DFT results

With GFN1-xTB (tight binding), we obtain for SiSn (space group P-6m2) (at 3 GPa) a lowest zone-centre optic mode frequency (negative when imaginary) of 32.18 cm-1. Calculations on rhombohedral Au4W (space group R-3m, rhombohedral) with HSE06 hybrid DFT yield a lowest zone-centre optic mode frequency (negative when imaginary) of 30.07 cm-1. With r2SCAN meta-GGA, we obtain for Ti2Ag (space group I4/mmm) (-1.5% uniaxial strain along [001]) a lowest zone-centre optic mode frequency (negative when imaginary) of 133.4 cm-1. Calculations on trigonal HgAcO6I (space group P312, trigonal) (+3% biaxial strain in the (0001) plane) with DFT (PBEsol) yield a lowest zone-centre optic mode frequency (negative when imaginary) of 33.55 cm-1, a relative permittivity εr (electronic contribution, averaged over directions) of 4.413 and an isotropically averaged refractive index n(λ → ∞) of 2.101. With PET-OMat-S (machine-learned potential), we obtain for cubic YLu3O (space group Pm-3m, cubic) (at 0.5 GPa) a lowest zone-centre optic mode frequency (negative when imaginary) of 100.4 cm-1. With r2SCAN meta-GGA, we obtain for cubic GaRhFeZr (space group F-43m, cubic) (at 6 GPa) a lowest zone-centre optic mode frequency (negative when imaginary) of 202.3 cm-1. Calculations on BeCd2ZnTe4 (space group R3m) (+2% biaxial strain in the (0001) plane) with r2SCAN meta-GGA yield a lowest zone-centre optic mode frequency (negative when imaginary) of 27.27 cm-1. Calculations on monoclinic IrAlLi2O4 (space group P2/m, monoclinic) (+2% biaxial strain in the (100) plane) with DFT (PBEsol) yield a lowest zone-centre optic mode frequency (negative when imaginary) of 116.8 cm-1, a relative permittivity εr (electronic contribution, averaged over directions) of 4.613 and an isotropically averaged refractive index n(λ → ∞) of 2.148. With PET-MAD-S 1.6 (machine-learned potential), we obtain for Fr2WOCl5 (space group I4mm) (+3% biaxial strain in the (001) plane) a lowest zone-centre optic mode frequency (negative when imaginary) of -37.55 cm-1. With r2SCAN meta-GGA, we obtain for trigonal Bi2SrS6 (space group P-31m, trigonal) (+1% uniaxial strain along [1-100]) a lowest zone-centre optic mode frequency (negative when imaginary) of 30.63 cm-1. With HSE06 hybrid DFT, we obtain for trigonal Nb6CN2 (space group P-31m, trigonal) a lowest zone-centre optic mode frequency (negative when imaginary) of 166.1 cm-1. With PET-OMat-S (machine-learned potential), we obtain for monoclinic GeSi3 (space group P2/m, monoclinic) (-1% biaxial strain in the (010) plane) a lowest zone-centre optic mode frequency (negative when imaginary) of 75.32 cm-1. With SevenNet-l3i5 (machine-learned potential), we obtain for tetragonal Ir2TaZr5 (space group P-4m2, tetragonal) a lowest zone-centre optic mode frequency (negative when imaginary) of 50.50 cm-1. With HSE06+D3(BJ), we obtain for rhombohedral GaIn3Se3S (space group R3m, rhombohedral) a lowest zone-centre optic mode frequency (negative when imaginary) of 22.23 cm-1. Calculations on monoclinic CaAs2O6 (space group C2/m, monoclinic) with DFT (PBEsol) (remark: doubtful) yield a lowest zone-centre optic mode frequency (negative when imaginary) of -134.3 cm-1. Calculations on tetragonal SnV2 (space group I4/mmm, tetragonal) (+2% biaxial strain in the (100) plane) with rev-vdW-DF2 yield a lowest zone-centre optic mode frequency (negative when imaginary) of 158.4 cm-1. Calculations on Sc5Al3N8 (space group Immm) with r2SCAN meta-GGA yield a lowest zone-centre optic mode frequency (negative when imaginary) of 19.08 cm-1. Calculations on rhombohedral MgCaS2O8 (space group R-3, rhombohedral) with PET-MAD-S 1.6+D3(BJ) (machine-learned potential) yield a lowest zone-centre optic mode frequency (negative when imaginary) of 80.15 cm-1. Calculations on rhombohedral TiTeHI (space group R3m, rhombohedral) with rVV10 yield a lowest zone-centre optic mode frequency (negative when imaginary) of 84.62 cm-1. Calculations on tetragonal NiMgO2 (space group I41/amd, tetragonal) (-1% biaxial strain in the (001) plane) with MACE-MPA-0 (machine-learned potential) (remark: not the ground state) yield a lowest zone-centre optic mode frequency (negative when imaginary) of 173.1 cm-1. Calculations on tetragonal CuIr (space group P4mm, tetragonal) with DFT (PBEsol) yield a lowest zone-centre optic mode frequency (negative when imaginary) of 65.28 cm-1, a ρab (phonon-limited, 300 K) of 14.66 μΩ-cm, a ρc (phonon-limited, 300 K) of 23.86 μΩ-cm, a λ of 0.325 and an average distance an electron travels between collisions at 300 K of 6.022 nm. Calculations on RbCu4P3 (space group R-3m) with r2SCAN meta-GGA yield a lowest zone-centre optic mode frequency (negative when imaginary) of 61.97 cm-1. With DFT (PBEsol), we obtain for Lu3TaO7 (space group C2221) a lowest zone-centre optic mode frequency (negative when imaginary) of 63.94 cm-1. With HSE06 hybrid DFT, we obtain for Y2Se3 (space group C2/m) a lowest zone-centre optic mode frequency (negative when imaginary) of 75.78 cm-1. Calculations on cubic GeF4 (tetrafluorogermane) (space group I-43m, cubic) with DFT-LDA yield a lowest zone-centre optic mode frequency (negative when imaginary) of 159.5 cm-1. Calculations on GeSi2 (space group C2/m) with r2SCAN meta-GGA yield a lowest zone-centre optic mode frequency (negative when imaginary) of 110.9 cm-1, an average lattice thermal conductivity at 300 K of 56.07 W/m·K and an average lattice thermal conductivity of the isotopically pure crystal at 300 K of 63.76 W/m·K. Calculations on tetragonal MnBaAs (space group P4/nmm, tetragonal) with HSE06+D3(BJ) (remark: doubtful: it relaxed to a cell whose proportions differ from the given one's by over 8%) yield a lowest zone-centre optic mode frequency (negative when imaginary) of 62.39 cm-1. With PET-OMAD-S+D3(BJ) (machine-learned potential), we obtain for tetragonal Al5P4As (space group I-4m2, tetragonal) a lowest zone-centre optic mode frequency (negative when imaginary) of 78.36 cm-1, an average lattice thermal conductivity at 300 K of 39.74 W/m·K, a κph(300 K) perpendicular to the c axis of 46.76 W/m·K and an average lattice thermal conductivity of the isotopically pure crystal at 300 K of 39.74 W/m·K. With DFT (PBEsol), we obtain for cotunnite-type calcium difluoride a lowest zone-centre optic mode frequency (negative when imaginary) of 84.72 cm-1. Calculations on trigonal Al2Ge (space group P-3m1, trigonal) with BEEF-vdW yield a lowest zone-centre optic mode frequency (negative when imaginary) of 184.2 cm-1. Calculations on tetragonal Mn3Al2Hf (space group P4/mmm, tetragonal) with MACE-MPA-0 (machine-learned potential) yield a lowest zone-centre optic mode frequency (negative when imaginary) of 107.4 cm-1. Calculations on cubic InCuBa2 (space group Fm-3m, cubic) with r2SCAN meta-GGA (remark: doubtful) yield a lowest zone-centre optic mode frequency (negative when imaginary) of 36.13 cm-1.